Simulation summary

polar orthorhombic hafnium(IV) oxide (Pca21), N at the O position adjacent to N at the O position, in its lowest form at each charge by HSE06 hybrid DFT (remark: not checked against measurements) → relaxation volume for q = +1, EF at the VBM 5.6 Å³, relaxation volume at charge +1, Fermi level at the bottom of the conduction band 7.0 Å³
zinc-blende indium monophosphide, Be at the In position adjacent to Si at the In position, in its lowest form at each charge by HSE06 hybrid DFT → relaxation volume in charge state 0 -41.7 Å³, lower bound over defect orientations of the formation energy change per unit tensile biaxial strain in the (001) plane, defect charge 0 165 meV/%, max. slope of formation energy vs. (001) biaxial tensile strain across orientational variants of the defect, charge 0 174 meV/%, rate of change of the formation energy with uniaxial-stress tensile strain along [110], q = 0, lowest value over orientations 80 meV/%, strain derivative of the defect formation energy for uniaxial stress along [110] (tensile strain positive), charge state 0, maximum over defect orientations 86 meV/%
theta-aluminum(III) oxide, Hf at the Al position adjacent to Si at the Al position, in its lowest form at each charge by DD-r²SCAN (remark: not checked against measurements) → relaxation volume for q = -2, EF at the VBM 15.0 Å³, relaxation volume at charge -2, Fermi level at the bottom of the conduction band 0.5 Å³, slope of defect formation energy vs. (001) biaxial tensile strain, charge state -2, Fermi level at VBM -153 meV/%, strain derivative of the defect formation energy under uniaxial tension along [100], charge state -2, Fermi level at the VBM 7 meV/%
4H-carborundum, Nb at the Si position, in its lowest form at each charge by DD-r²SCAN (remark: not checked against measurements) → relaxation volume for q = +1, EF at the VBM 7.1 Å³, relaxation volume at charge +1, Fermi level at the bottom of the conduction band 7.6 Å³, slope of defect formation energy vs. (001) biaxial tensile strain, charge state +1, Fermi level at VBM -269 meV/%, strain derivative of the defect formation energy under uniaxial tension along [100], charge state +1, Fermi level at the VBM -107 meV/%
wurtzite AlN (P63mc), Be on Al's site next to C on N's site, in its lowest form at each charge by r2SCAN meta-GGA (remark: the pair may not be bound; not checked against measurements) → relaxation volume for q = -2, EF at the VBM 0.9 Å³, relaxation volume at charge -2, Fermi level at the bottom of the conduction band -12.6 Å³, slope of defect formation energy vs. (001) biaxial tensile strain, charge state -2, Fermi level at VBM -252 meV/%, minimum ∂E_form/∂ε over orientations, uniaxial tension along [100] with lateral relaxation, charge state -2, Fermi level at Ev -91 meV/%, strain coefficient of the formation energy (tension positive) for uniaxial loading along [100] with free lateral relaxation, most positive over orientations, charge -2, Fermi level at EV -88 meV/%
c-boron nitride, interstitial Ar, in the lowest form on its migration path by r2SCAN meta-GGA (remark: a rival form or path lies close; not checked against measurements) → relaxation volume in charge state 0 19.8 Å³
alpha-quartz SiO2 (P3221), C on Si's site next to interstitial Na, in its lowest form at each charge by DD-r²SCAN (remark: not checked against measurements) → relaxation volume for q = +1, EF at the VBM -22.2 Å³, relaxation volume at charge +1, Fermi level at the bottom of the conduction band -1.5 Å³, slope of defect formation energy vs. (001) biaxial tensile strain, charge state +1, Fermi level at VBM 63 meV/%, minimum ∂E_form/∂ε over orientations, uniaxial tension along [100] with lateral relaxation, charge state +1, Fermi level at Ev -9 meV/%, strain coefficient of the formation energy (tension positive) for uniaxial loading along [100] with free lateral relaxation, most positive over orientations, charge +1, Fermi level at EV 76 meV/%
monoclinic zirconium(IV) oxide (P21/c), F at the O position adjacent to Ti at the Zr position, in its lowest form at each charge by HSE06 hybrid DFT (remark: not checked against measurements) → relaxation volume for q = -1, EF at the VBM 0.5 Å³, relaxation volume at charge -1, Fermi level at the bottom of the conduction band 1.0 Å³
β-gallium sesquioxide, Be at the Ga position adjacent to Ti at the Ga position, in its lowest form at each charge by r2SCAN meta-GGA (remark: not checked against measurements) → relaxation volume for q = -1, EF at the VBM -3.5 Å³, relaxation volume at charge -1, Fermi level at the bottom of the conduction band -10.8 Å³
bixbyite In2O3 (Ia-3), Zr on In's site next to a vacancy of In, in its lowest form at each charge by HSE06 hybrid DFT (remark: not checked against measurements) → relaxation volume for q = -2, EF at the VBM 5.7 Å³, relaxation volume at charge -2, Fermi level at the bottom of the conduction band -6.2 Å³, minimum dE_f/dε over defect orientations for biaxial tensile strain in the (001) plane, q = -2, EF at the VBM -82 meV/%, largest (most positive) strain derivative of the formation energy among defect orientations, (001) biaxial tension, charge state -2, Fermi level at the valence band maximum -52 meV/%, minimum ∂E_form/∂ε over orientations, uniaxial tension along [110] with lateral relaxation, charge state -2, Fermi level at Ev -50 meV/%, strain coefficient of the formation energy (tension positive) for uniaxial loading along [110] with free lateral relaxation, most positive over orientations, charge -2, Fermi level at EV 7 meV/%
hexagonal La2O3 (P-3m1), Zr on La's site next to interstitial O, in its lowest form at each charge by HSE06 hybrid DFT (remark: not checked against measurements) → relaxation volume for q = +1, EF at the VBM 3.7 Å³, relaxation volume at charge +1, Fermi level at the bottom of the conduction band 4.6 Å³, slope of defect formation energy vs. (001) biaxial tensile strain, charge state +1, Fermi level at VBM 50 meV/%, minimum ∂E_form/∂ε over orientations, uniaxial tension along [100] with lateral relaxation, charge state +1, Fermi level at Ev -35 meV/%, strain coefficient of the formation energy (tension positive) for uniaxial loading along [100] with free lateral relaxation, most positive over orientations, charge +1, Fermi level at EV 69 meV/%
wurtzite gallium mononitride, Cd at the Ga position adjacent to P at the N position, in its lowest form at each charge by HSE06 hybrid DFT (remark: not checked against measurements) → relaxation volume in charge state 0 21.1 Å³, dE_f/dε for biaxial strain in the (001) plane, tension positive, q = 0 -353 meV/%, rate of change of the formation energy with uniaxial-stress tensile strain along [100], q = 0, lowest value over orientations -176 meV/%, strain derivative of the defect formation energy for uniaxial stress along [100] (tensile strain positive), charge state 0, maximum over defect orientations -92 meV/%
elemental silicon-I, Ga substitutional adjacent to a Sn substitutional, in its lowest form at each charge by DD-r²SCAN → relaxation volume in charge state 0 14.4 Å³, dE_f/dε for biaxial strain in the (001) plane, tension positive, q = 0 -112 meV/%, rate of change of the formation energy with uniaxial-stress tensile strain along [110], q = 0, lowest value over orientations -80 meV/%, strain derivative of the defect formation energy for uniaxial stress along [110] (tensile strain positive), charge state 0, maximum over defect orientations -25 meV/%
wurtzite BeO (P63mc), interstitial Pt, in the lowest form on its migration path by HSE06 hybrid DFT (remark: a rival form or path lies close; not checked against measurements) → relaxation volume in charge state 0 25.5 Å³